r2SCAN predicts that Mn11RhSe12 [#12] has a calculated E_gap of 0.24 eV. HSE06 predicts that CoGa2S4 [I-4] has a calculated E_gap of 3.05 eV. HSE06 predicts that H4PtRb2 [#136] has a calculated E_gap of 4.45 eV. r2SCAN gives F9LiSn2 [#165] a calculated E_gap of 4.90 eV. HSE06 gives Cu3PSSe3 [#8] a calculated E_gap of 1.13 eV. HSE06 gives Cs6F34NbO2Ta5 [#1] a calculated E_gap of 5.19 eV. HSE06 predicts that BaTiO2(O2) [P4bm] has a calculated E_gap of 4.26 eV. HSE06 predicts that Cs2TiW2TeO12 [C2/m] has a calculated E_gap of 3.99 eV.